Computed values

| Crystal | Space group | Case | Theory | Remark | Result |
|---|---|---|---|---|---|
| Cs<sub>3</sub>NbSeTe<sub>3</sub> | R3m, rhombohedral | - | DFT-PBEsol | without LO-TO splitting | top zone-centre optical mode 318 1/cm |
| CsRbCa<sub>2</sub>P<sub>2</sub> | P4mm, tetragonal | - | DFT (r2SCAN) | - | length of lattice vector a 5.072 Å; unit-cell parameter c 7.947 Å; theoretical density 2.928 g/cm^3; mean NN distance 3.120 Å |
| NbNi<sub>2</sub> | Cmcm, orthorhombic | +1.6% biaxial strain in (001), no Poisson relaxation | SevenNet-0 (machine-learned potential) | - | lowest zone-center optical phonon frequency (negative if imaginary) 95.15 1/cm |
| Zn2GeSiAs4 | I-4 | - | DFT (r2SCAN) | without LO-TO splitting | top zone-centre optical mode 384 1/cm |
| MnPd<sub>3</sub>O<sub>6</sub> | Cmmm, orthorhombic | - | DFT-PBEsol | - | calculated E<sub>g</sub> 0.00 eV |
| LuTaN<sub>2</sub> | P6<sub>3</sub>/mmc, hexagonal | - | DFT-PBEsol | - | bulk modulus B<sub>0</sub> 278 GPa |
| AgAu<sub>2</sub>Al | Cm, monoclinic | - | HISS+SOC | - | calculated E<sub>g</sub> 0.00 eV |
| GeTe | Pmn2<sub>1</sub>, orthorhombic | - | hybrid DFT (HSE06) | - | calculated direct gap E<sub>g</sub>,dir 1.185 eV |